First-principles data

optB86b-vdW run on SrCuBiS3(010) surface (space group P2_1/m), film thickness 7.9 Å finished: theoretical energy band gap = 1.23 eV
LDA run on MgIrGe (space group P4/nmm), (100) surface, 12.2 Å film finished: electron work function = 4.51 eV
r²SCAN+D4 run on InAlAsSb (space group P-4m2), neutral As vacancy, 32-atom cell, from the pure elements (remark: doubtful: it includes the strain energy of another functional's geometry) finished: energy of formation = 3.30 eV
r2SCAN run on MnHfAs2 (space group P-3m1) finished: formation energy = -0.82 eV per atom
r²SCAN-L run on TaMoN (space group P4/nmm), point defect Cd_Ta, site fraction 1/8 finished: electronic density of states near the Fermi level (within about 0.4 eV) = 0.281 states/eV per atom
BEEF-vdW run on Fe2O3 (space group R-3c), (10-11) surface, 7.8 Å film finished: electronic density of states near the Fermi level (within about 0.2 eV) = 0.526 states/eV per atom, spin polarization ratio near the Fermi energy = -66.69 %, maximum local spin moment = 2.659 Bohr magnetons
LDA run on SrSnF6 (space group Fm-3m) (remark: doubtful: it includes the strain energy of another functional's geometry) finished: formation energy = -3.25 eV per atom
PBEsol run on MgLa2O4(110) surface (space group Cmce), film thickness 10.0 Å finished: CBM depth below vacuum = 1.57 eV
HSE06 run on Cs3KS2 (space group P-4m2), neutral point defect V_Cs (site 1 of 3), calculated in a cell of 24 atoms (remark: doubtful: the k-mesh, or the interpolation on it, may be too coarse) finished: theoretical maximum bandgap in the neighbourhood of the Fermi energy = 2.534 eV
LDA run on 15R-zinc monosulfide finished: theoretical maximum bandgap in the neighbourhood of the Fermi energy = 1.996 eV, theoretical HOMO-LUMO energy gap ΔE_HL = 1.996 eV; vs experimental value: ZnS (β, F-43m): band gap = 3.6 eV (0 K)
HSE03 run on sodium ozonide(010) surface (space group Imm2), film thickness 16.2 Å finished: electron work function = 5.73 eV
PET-OMat-S (machine-learned potential) run on CaZnGe (space group P6_3/mmc), point defect Al_Zn, site fraction 1/8 finished: energy of substitution = 0.25 eV